Within r2SCAN meta-GGA, W replacing Ga, plus added H, near the interface of an amorphous SiO<sub>2</sub> layer on amorphous InGaZnO<sub>4</sub> (within non-crystalline InGaZnO<sub>4</sub>, 6.1 Å from interface no. 1) (remark: one site in one model; includes a wider rearrangement of the stack; an unsure charge correction; the passivant doesn't stay bonded at the defect; not checked against measurements) is found to have a binding energy (positive if bound) relative to interstitial H 6.0 Å into the amorphous InGaZnO4 (Fermi level at the VBM of amorphous InGaZnO4) of -0.32 eV, a binding energy (positive if bound) relative to interstitial H 6.0 Å into the amorphous InGaZnO4 (Fermi level at mid-gap of amorphous InGaZnO4) of -0.32 eV and a binding energy (positive if bound) relative to interstitial H 6.0 Å into the amorphous InGaZnO4 (Fermi level at the CBM of amorphous InGaZnO4) of -0.32 eV.